Sr2Cu2NpS5 [C2/m] was studied in r2SCAN, where its abs(m_spin) on Np (SOC) equals 2.83 μ_B.
Within r2SCAN+rVV10, C6H18Cl2O6P2Pd [Cc] is found to have a formation energy of -0.61 eV atom⁻¹.